DFT results

Formula, Symmetry, Theory, Remark, Formation enthalpy [eV atom⁻¹]
Ag2ZnF4, "I-4, no. 82", HSE06, -, -1.6
CrTiAs2, "P-3m1, no. 164", r2SCAN, -, -0.7
Ca4TeSI2, "P2/m, no. 10", PBEsol+D3(BJ), doubtful: it includes the strain energy of another functional's geometry, -1.7
HfTiNbZn, "P4mm, no. 99", vdW-DF3-opt1, -, -0.1
ZrPdNiGa, "F-43m, no. 216", HSE06, -, -0.7
Hg5SSe4, R3m, r2SCAN, -, -0.2
Pt2CuZn5, "I4/mmm, no. 139", PBEsol, -, -0.3
CaGaAsO, "P6_3mc, no. 186", MS-PBEl, -, -1.6
LuNi4Al, "F-43m, no. 216", PET-OMat-S (machine-learned potential), -, -0.5
Pb2Sn4TeSe5, "C2, no. 5", PET-OMAD-S (machine-learned potential), -, -0.4
BaMgSe2, "Pmmn, no. 59", HSE06, -, -1.8
beta-Cu2HgI4, -, PET-MAD-S 1.6 (machine-learned potential), -, -0.4
ordered MgS0.5Te0.5, "I-42d, no. 122", PBEsol+D3, -, -1.1
Hf2MoTiN2, "Amm2, no. 38", r²SCAN+D3(BJ), -, -1.2
BaZnAlSi2, "I-4m2, no. 119", HSE06, doubtful: it includes the strain energy of another functional's geometry, -0.3
Ir4NbV3, "I4/mmm, no. 139", optPBE-vdW, -, -0.5
Ti6Li2ZnSn3, "C2/m, no. 12", PET-OMat-S (machine-learned potential), -, -0.2
MoCr2Al, Fm-3m, HSE06, doubtful: it includes the strain energy of another functional's geometry, 0.1
Ga2In2BN5, "Imm2, no. 44", r2SCAN, -, -0.2
Zn3SiAl, "P6_3mc, no. 186", r2SCAN, -, 0.2
ordered In0.8Ga0.2As, "Imm2, no. 44", PET-OMat-S (machine-learned potential), -, -0.2
Sr2Cu, "Fm-3m, no. 225", HSE06, doubtful: it includes the strain energy of another functional's geometry, 0.1
ZnCrF6, R-3, vdW-DF-cx, doubtful: it includes the strain energy of another functional's geometry, -2.5
MgYRhCu, "F-43m, no. 216", TM, -, -0.3
SrPd2Ga3, P6/mmm, PET-OMat-S (machine-learned potential), -, -0.6
Zr3In2Ga, "P4/mmm, no. 123", AM05, -, -0.5
Y6InBiC2, "Fm-3m, no. 225", HSE06, -, -0.7
MgSiAsP, I212121, WC, -, -0.4
In2GaAsSb2, "P-4m2, no. 115", LDA, -, -0.1
Na3SbS2Se2, "Fmm2, no. 42", HSE06, -, -0.8
Zr6Cr3Ir2Au, "Cmmm, no. 65", TM, doubtful: it includes the strain energy of another functional's geometry, -0.3
Li4Ge4AsP3, "R3m, no. 160", PBEsol, -, -0.3